First-principles data

compound, space group, method, remark, bulk elastic modulus [GPa]
In4GaNAs4, I-4, DFT-PBEsol, -, 69
Nb2Cr3Si, P63/mmc, DFT-PBEsol, -, 241
SrNiCuSi, P-6m2, PET-OMat-S (machine-learned potential), -, 70
Y3Cu2Zn4, C2/m, MACE-MPA-0 (machine-learned potential), -, 61
Ag2In3, C2/m, DFT-PBEsol, -, 64
ZrTi3Pt4Pd8, I4/mmm, PET-OMAD-S (machine-learned potential), -, 201
HfZr5Al2N2, Amm2, DFT-PBEsol, -, 146
ZrMo2N3, P63/mcm, DFT-PBEsol, -, 329
ZrInSeS, R3m, DFT-PBEsol, -, 43
FePtNi2, I-4m2, MACE-MPA-0 (machine-learned potential), -, 212
Hf2NbWC3, P-1, PET-OMAD-S (machine-learned potential), -, 225
Sr2ZnHg2Al, P-6m2, PET-MAD-S 1.6 (machine-learned potential), -, 38
MgCu2SiS2TeSe, Cm, DFT-PBEsol, -, 69
Cu2Co8Ni, C2/m, PET-OMat-S (machine-learned potential), -, 181
Pt8Cu, I4/mmm, DFT-PBEsol, -, 276
Cu2Al2STe3, C2, MACE-MPA-0 (machine-learned potential), -, 54
Nb2W4PtAl, Pm, PET-OMat-S (machine-learned potential), -, 229
Ta4Co3IrGe4, Pm, PET-OMat-S (machine-learned potential), -, 214
Fe2Co5Ge, Pbam, MACE-MPA-0 (machine-learned potential), -, 189
Ba2H2Br3Cl, Pm, DFT-PBEsol, -, 29
RhPt2Ni5, I4/mmm, MACE-MPA-0 (machine-learned potential), -, 220
VPd2Au2, I4/mmm, PET-OMat-S (machine-learned potential), -, 147
Ga6Al2As7Sb, Cm, PET-OMAD-S (machine-learned potential), -, 62
InAl3As3Sb, P3m1, DFT-PBEsol, -, 62
PtGaAl4, I41/amd, DFT-PBEsol, -, 104
Co4PdNi, P3m1, DFT-PBEsol, -, 231
Ge6TeSe3S2, P1, PET-MAD-S 1.6 (machine-learned potential), doubtful: it relaxed to a cell whose proportions differ from the given one's by over 8%, 23
CrMn2Ga, P4/mmm, DFT-PBEsol, doubtful, 228
Ga4B2N4AsP, Cm, DFT-PBEsol, -, 167
Rh12CoNi3, P4/mmm, DFT-PBEsol, -, 267
Co2Pt3Ni4, C2/m, DFT-PBEsol, -, 246
Ti4Pd2Si3Ge, Amm2, DFT-PBEsol, -, 165